Calculated properties

According to DFT (r2SCAN), monoclinic BaLaTe₂ [#12] has an electronic density of states near the Fermi level (within about 0.4 eV) of 0.545 states/eV per atom.